Simulation summary

| Crystal | Space group | Case | Method | Remark | Result |
|---|---|---|---|---|---|
| F on O's site in amorphous In-Ga-Zn oxide (In:Ga:Zn = 4:1:1) | - | mean over sites | HISS | a learned potential made the glass; not checked against measurements; the sites that gave a value needn't be typical | ΔE_rxn of O vacancy filling (½F2 reference, charge 0 → +1, E_F = E_C, negative when favored) -4.85 eV; ΔE_rxn of O vacancy filling (½F2 reference, charge +2 → +1, E_F = E_C, negative when favored) -4.73 eV |
| nitrided SiO2 on Si(001) | - | regular Si-Si bond with added F (charge -1; 1.2 Å into the Si from the interface; nearest its centre are F at 0.5 Å, Si at 2.1 Å and O at 2.5 Å) in a stack | PBEsol on HSE06 geometries | atoms' shifts narrowly missed their lab check; one small model of the interface; atoms move off their sites | defect-induced initial-state Si 2p core-level shift for one atom 4.7 Å from the defect center -0.55 eV; defect-induced initial-state Si 2p core-level shift for one atom 4.8 Å from the defect center -0.52 eV; defect-induced initial-state O 1s core-level shift for one atom 4.8 Å from the defect center -0.22 eV; defect-induced initial-state Si 2p core-level shift for one atom 5.3 Å from the defect center -0.51 eV; defect-induced initial-state Si 2p core-level shift for one atom 5.6 Å from the defect center -0.43 eV |
| a-In–Ga–Zn–O with cation ratio In:Ga:Zn = 1:1:2 | - | Zn atom (bonded to 5 O; 3.93 Å from the defect) at an O vacancy (charge 0; the missing O was bonded to 2 In and 2 Zn; nearest metals Zn at 1.7 Å, In at 1.8 Å, In at 2.5 Å, Zn at 2.6 Å and Zn at 3.5 Å) | r2SCAN meta-GGA | not checked against measurements; a learned potential made the glass; with the core hole its sign may differ | initial-state contribution to the Zn 1s binding energy shift from the average over Zn atoms in the defect-free film -0.07 eV; initial-state Zn 1s core-level shift (CLS) from the same atom's binding energy in the pristine structure -0.06 eV |
| bulk crystalline SrF2 | Fm-3m | etch reaction SrF2(s) + CH3OH(g) → SrF(OCH3)(g) + HF(g) | rev-vdW-DF2//r2SCAN+rVV10 | only r2SCAN+rVV10 has a lab check's verdict | overall reaction energy per atom removed 4.89 eV |
| Cu (111), bare | - | reaction HfCp(NMe2)3 → Hf(NMe2)3* + C5H5* (HfCp(NMe2)3 = (cyclopentadienyl)tris(dimethylamido)hafnium), 0.88 nm² slab cell, gas phase at 10 Pa | transition-state theory on r2SCAN+rVV10 | this method missed its lab check on sticking probabilities; a lower path may exist; crowded by its periodic images; the product can fall back, so it assumes a further step that takes 1 s; with estimated vibrations | log₁₀ of the net reaction rate per surface site (s⁻¹) at 150 °C, side reactions ignored -3.4; log₁₀ of the net reaction rate per surface site (s⁻¹) at 250 °C, side reactions ignored -3.8; log₁₀ of the net reaction rate per surface site (s⁻¹) at 350 °C, side reactions ignored -4.1; log₁₀ of the net reaction rate per surface site (s⁻¹) at 450 °C, side reactions ignored -5.2 |
| gaseous SiH2Cl2 | - | 10 Pa in 100 Pa of N2 | unimolecular rate theory on ωB97M(2)//PBE0-D3(BJ) | the same calculation in ωB97M-V missed its lab check on main-group rates | log₁₀ of the overall single-step unimolecular decomposition rate (s⁻¹) at 100 °C -28.6; log₁₀ of the overall single-step unimolecular decomposition rate (s⁻¹) at 200 °C -19.7; log₁₀ of the overall single-step unimolecular decomposition rate (s⁻¹) at 300 °C -14.0; log₁₀ of the overall single-step unimolecular decomposition rate (s⁻¹) at 400 °C -10.0; temperature giving a total first-order rate constant of 0.01 s⁻¹ for one-step unimolecular decomposition 785 °C |
| an SnS-type monolayer of SnS | - | at -2% biaxial strain, relaxed from a polar start | r2SCAN+rVV10 | not checked against measurements | armchair-direction 2D stress (positive in tension) -0.65 N/m; zigzag-direction 2D stress (positive in tension) -1.21 N/m |
| reaction Co(iPr-dad)2* → Co(CH3CH(CH3)NCHCNCH(CH3)CH3)(iPr-dad)* + H* on Si-terminated CoSi2(111) | - | iPr-dad: 1,4-diisopropyl-1,4-diazabutadiene | harmonic transition-state theory on rev-vdW-DF2 | this method missed its lab check on barriers | log₁₀ of the forward rate constant k_f (s⁻¹) at 200 °C 6.0; log₁₀ of the forward rate constant k_f (s⁻¹) at 300 °C 7.2; log₁₀ of the forward rate constant k_f (s⁻¹) at 400 °C 8.1; common logarithm of the reaction probability per molecule striking the surface from the gas at 300 °C -0.8 |